YRu2GaC in Cmcm
functional: rVV10+U+SOC
near-Fermi-level density of states (DOS, window half-width ≈ 0.2 eV): 0.850 states/eV per atom